DFT results

Compound; System; Theory; Remark; Change Δp in the outward component of the cell's electric dipole moment from the starting surface to the activated complex [e Å]; Partial atomic charge (Hirshfeld) of the reacting C in the transition structure [e]; out-of-plane dipole change per cell with the reaction products still adsorbed (relative to the surface before reaction, positive outwards) [e Å]
(2×1) Si(100) with one chlorine atom chemisorbed on each atom of the surface dimers; "etch step Cl2(g) → Cl (on a further Si) + Cl (on a further Si), with the surface's Si-Si parted (the first reaction of Cl2 near the C-Si back bond of (*Si)2CCl2; once the site has reacted with 1 Cl2; C in place of the reacting Si atom), 1.18 nm² supercell"; r2SCAN+rVV10; includes the strain of a crowded layer; -0.05; -0.10; 0.01